First-principles data

1. Pt₃Ga₂Al₄ (P3̄m1): r²SCAN, from the optical spectrum plasma energy of the free electrons 7.74 eV
2. 1T-TaSe₂ (P3̄m1): r²SCAN net moment 0.0 μB/atom
3. NbPdSi (Pnma): r²SCAN+rVV10 width of the hyperbolic range of photon energy 0.00 eV, chroma C* 3, lightness L* 78, redness a* -2, yellowness b* 2, least plasma energy over polarisations 2.72 eV
4. SrAgH₃ (Pm3̄m): r²SCAN energy of formation -0.3 eV/atom